Simulation summary

Calculations on the Cl_C–N_C complex in 4H-silicon carbide (4H polytype, charge -1, spin 1/2, on the hexagonal site of C and the hexagonal site of C, about C1 symmetry, nucleus: Si with 4 C at 1.88 to 1.89 Å, 2.68 Å from the atom with the most spin) with PBEsol on HSE06 geometries (remark: rough, as it's sensitive to the k-mesh; the isotropic part lacks core polarization) yield a Si-29 contact hyperfine constant of -35.5 MHz and a ²⁹Si anisotropic hyperfine parameter b (with A∥ = a + 2b) of -1.57 MHz.
With PBEsol on HSE06 geometries, we obtain for the In_Si–Co_i complex in silicon (charge 0, spin 1, about C3v symmetry, nucleus: Si with 4 Si at 2.35 to 2.36 Å, 4.52 Å from the atom with the most spin, mean of 3 alike) (remark: the isotropic part lacks core polarization) a Si-29 contact hyperfine constant of -3.60 MHz and a ²⁹Si anisotropic hyperfine parameter b (with A∥ = a + 2b) of -0.60 MHz.